DFT results

Formula  Symmetry  Method  Formation energy per atom [eV/atom]
SrCaMnN₃ (strontium calcium manganese nitride)  Cc, no. 9  r2SCAN  -0.9
Be₂NiO₄ (beryllium nickel oxide)  R3̄m, no. 166  r2SCAN+rVV10  -2.0